Calculated properties

| Formula | Symmetry | Case | Theory | Theoretical electronic band gap [eV] | experiment |
|---|---|---|---|---|---|
| strontium nitrate (Sr(NO3)2) | No. 205 | - | HSE06 | 5.98 | - |
| chalcopyrite copper aluminium diselenide | No. 122 | with r2SCAN cell and atomic positions | PBE0 | 2.93 | band gap = 2.7 eV (chalcopyrite, 298 K) |